Calculated properties

| Formula | System | Method | Remark | BE(Pt 4f7/2) relative to the Fermi edge with single-line experimental calibration [eV] | ΔEB(Pt 4f7/2) relative to the substrate line [eV] |
|---|---|---|---|---|---|
| pristine Pt(111) | surface Pt atom (bonded to 9 Pt, and to Ti of the adsorbate; 0.2 Å above the adsorbate-free surface's top heavy atom) beside the adsorbed product of the step Ti(NMe2)4 → Ti(NMe2)3* + NMe2*, coverage = 0.94/nm2 | PBEsol ΔSCF on r²SCAN+rVV10 geometries | its lab check passed, but had no case like this; the program warned about the relaxation's electronic state; the product may have lower forms | 71.28 | 0.22 |